First-principles data

Nb2VW (space group Fm-3m) by r2SCAN+D3(BJ) => calculated band gap 0.00 eV